First-principles data

compound & symmetry & case & method & remark & result \\
\hline
hydroxylated α-cristobalite SiO₂(101) (single silanols, 4.9 OH/nm²) & - & band of the O-H stretch of weakly hydrogen-bonded OH bonded to Si and Zn (one mode per cell) at the reacting site after the step Zn-O-H* + Hf(NMe2)4 → Zn-O-Hf(NMe2)3* + HNMe2 (earlier: ZnMe2 binds at O-H and loses Me as CH4, then H2O replaces the grafted group's Me with OH, releasing CH4), supercell cross-section 1.6 nm² & r2SCAN+rVV10 & such values missed their lab check in r2SCAN+rVV10; the product may have lower forms & harmonic wavenumber 3631 cm-1; harmonic wavenumber with D in place of H 2645 cm-1 \\
the aqueous cleavage of the Si-O bond of Si(OH)3-OB(OH)2 (a cluster model of borosilicate glass) by water (helped by NH3) & - & 3 further explicit waters, etchant at 1 mol/L, associative path & PBE0-D3(BJ)/SMD//B3LYP-D4 & this method missed its lab check & Gibbs energy barrier at 25 °C (largest rise from the reactants or any minimum reached first) 50.2 kJ/mol; log10 of the Eyring rate per bond in s⁻¹ (25 °C, 1 mol/L of etchant) 4.0 \\
barium and niobium co-doped HfO₂, monoclinic P21/c polymorph, 6.25% and 12.5% of cation sites respectively & - & zero external stress, random alloy modelled by one Hf₂₆Nb₄Ba₂O₆₄ SQS & r2SCAN+rVV10 & - & density 9.347 g/cm³; effective polar phonon frequency 319 cm-1 \\
oxygen vacancy (V_O) in the vicinity of the Al₂O₃/Si(001) interface & - & interface 2 (bottom Si(001) face against a-Al₂O₃), d = 6.7 Å into the Al₂O₃, site bonded to 3 Al atoms & HSE06 hybrid DFT & one site in one model; this method missed its lab check; includes rebonding & mass-weighted displacement ΔQ between the charge states (+1/0) 7.2 amu^½ Å \\
zircon (O₄SiZr) & - & La_Zr–Hᵢ pair, ground-state configuration in each charge state & HSE06 hybrid DFT & the pair may not be bound; not checked against measurements & transition level above the valence band top at a hydrostatic volume change of -1.5% (0/-2) 5.014 eV; transition level above the valence band top at a hydrostatic volume change of +1.5% (0/-2) 4.981 eV; transition level above the valence band top at -2% biaxial strain in the (001) plane (0/-2) 4.951 eV; transition level above the valence band top at +2% biaxial strain in the (001) plane (0/-2) 5.020 eV; transition level above the valence band top at -1% strain under uniaxial stress along [100] in the most favourable orientation (0/-2) 4.998 eV; transition level above the valence band top at +1% strain under uniaxial stress along [100] in the most favourable orientation (0/-2) 5.018 eV \\
Mg substituting for Sc at the Σ11 (113)[1-10] symmetric tilt grain boundary in L12 Al3Sc & - & 1.81 solute atoms per nm² & r2SCAN + Landauer transport & this method missed its lab check on pure metals' clean boundaries; may not be converged & specific resistance added to the clean boundary's -0.15 fΩ m²; specific resistance 1.58 fΩ m²; mean electron reflection probability 47.5 %; Landauer conductance per area 0.3003 ×10¹⁵ S/m² \\
solid Ga(C7H14NOS)3 (C7H14NOS has SMILES CC(C)N(C(=O)[S-])C(C)C) & - & molecular crystal, space group P-1, 2 formula units per primitive cell, hypothetical packing copied from the In analogue & PBE0-D4//rev-vdW-DF2 & the same calculation in rev-vdW-DF2 missed its lab check on differences between like compounds; melting and decomposition are ignored; this method overstates metal-organics' vapor pressures, on average over tenfold; the molecule's bonding changes as it leaves the crystal & log10 of the vapor pressure in Pa (25 °C) -5.1; log10 of the vapor pressure in Pa (175 °C) 3.5; log10 of the vapor pressure in Pa (225 °C) 5.1; log10 of the vapor pressure in Pa (275 °C) 6.5; sublimation temperature at a vapor pressure of 1 Torr 415 K \\
an O vacancy with added Cl near the interface of Al2SiO5 on GaN(0001) & - & 0.8 Å into the amorphous Al2SiO5 from interface 1, the Ga face, (0001), of GaN against Al2SiO5 & HSE06 hybrid DFT & one site in one model; a lower structure may be missing; not checked against measurements & binding energy (positive if bound) relative to a free Cl atom (Fermi level at the VBM of GaN) 1.02 eV; binding energy (positive if bound) relative to a free Cl atom (Fermi level at mid-gap of GaN) 2.62 eV \\
perovskite SrHfO₃ with 1 Bi and 1 K for Sr per 8 formula units & - & Pm-symmetry configuration, lowest in energy of those found, stress σ = 0 & r2SCAN+rVV10 & not checked against measurements & effective coordination number of Bi 6.8; largest displacement of Bi from its ideal site 0.36 Å; mean bond length of K 2.860 Å; shortest bond of K 2.617 Å; effective coordination number of K 9.5; largest displacement of K from its ideal site 0.06 Å \\
amorphous In-Zn oxide (In:Zn = 5:1) & - & O atom (bonded to 3 In and 1 Zn; 3.16 Å from the defect) at an O vacancy holding two H (charge 0; as two H on metals; the missing O was bonded to 2 In and 1 Zn; nearest metals Zn at 2.0 Å, In at 2.2 Å, In at 2.5 Å, Zn at 2.7 Å and In at 3.5 Å) & LAK on r2SCAN geometries & such values missed their lab check; a learned potential made the glass; includes a lasting rearrangement of the glass & quadrupole coupling C_Q of ¹⁷O 3.16 MHz \\
excess chlorine atom in a-TaC & - & averaged over cells, tunneling neglected & PBEsol + harmonic transition-state theory on rescaled r2SCAN geometries and vibrations & not checked against measurements; a site's energy may be too low, if the glass itself settled; a most stable site has a host atom moved to another place, and a lower one may have been missed; an unconverged hop may be higher; mostly host atoms move at a saddle, so the prefactor is poor; leaves out a cell with no converged saddle; for H in metallic glasses such barriers are mostly above the measured ones; a learned potential made the glass; may be off by several orders of magnitude & log10 of the diffusivity in m²/s (25 °C) -76.8; log10 of the diffusivity in m²/s (100 °C) -62.8; log10 of the diffusivity in m²/s (400 °C) -38.1 \\
bixbyite In2O3 & Ia-3 & vacancy of In next to a vacancy of O, on the In site with 6 O neighbours at a mean 2.19 Å, net spin 1 μB at charge 0 and 0 μB at charge -1 & HSE06 + one-dimensional multiphonon theory & one charge is never the lowest (negative U); other routes probably dominate; such values missed their lab check badly, and real capture can be far faster & direct multiphonon capture cross-section at 300 K (electron capture at charge 0) 4.3e-17 cm²; direct multiphonon capture cross-section at 150 K (electron capture at charge 0) 7.3e-17 cm²; direct multiphonon capture cross-section at 450 K (electron capture at charge 0) 3e-17 cm²; direct multiphonon capture coefficient at 300 K (electron capture at charge 0) 1.1e-09 cm³/s; activation energy of the capture cross-section near 300 K (electron capture at charge 0) -0.02 eV \\
pseudomorphic Si0.5Ge0.5 on Si(001) & - & Si atom (bonded to 2 Si at 2.34 to 2.42 Å and 1 Ge at 2.42 Å; 2.0 Å from the defect's centre; 6.4 Å into the Si0.5Ge0.5 from the interface) at a Si vacancy (charge -2; 7.7 Å into the Si0.5Ge0.5 from the interface) in a stack & HSE06 ΔSCF & atoms' shifts narrowly missed their lab check; one small model of the interface; not converged with the cell's size; the frozen core made Si's shifts 12% too large in test molecules & core-level Si 2p binding-energy shift (relative to the mean line inside the Si0.5Ge0.5 without the defect) -0.98 eV \\
amorphous In-Ga-Zn oxide (In:Ga:Zn = 3:1:1) & - & random atom, defect-free & r2SCAN ΔSCF & not checked against measurements; a learned potential made the glass & core-level Ga 2p binding-energy shift (relative to its element's mean in the defect-free film, mean over 16 sites) -0.03 eV; core-level Ga 2p binding-energy shift (relative to its element's mean in the defect-free film, lowest of 16 sites) -0.36 eV; core-level Ga 2p binding-energy shift (relative to its element's mean in the defect-free film, highest of 16 sites) 0.49 eV; scatter (1σ) of the core-level Ga 2p binding-energy shift (over 16 sites) 0.23 eV; core-level Ga 2p binding-energy shift (relative to its element's mean in the defect-free film, mean over the 10 sites where it's bonded to 4 O) 0.01 eV; core-level Ga 2p binding-energy shift (relative to its element's mean in the defect-free film, mean over the 6 sites where it's bonded to 5 O) -0.08 eV \\
gas-phase ion-pair formation e⁻ + CrCp(NH2) → Cr(NH2)⁺ + Cp⁻ + e⁻ & - & - & PBE0-D3(BJ)//ωB97X-D3(BJ) & not checked against measurements & thermochemical threshold energy at 0 K 8.62 eV \\
Si dangling bond (backed by two Si and one O) with added NH2 near the interface of HfO2/SiO2 on Si(001) & - & 0.5 Å from the bottom SiO₂/Si(001) interface (interface 4), on the Si side & HSE06 hybrid DFT & one site in one model; its depth differs with its charge & net spin moment (charge state 0) 0.00 μB \\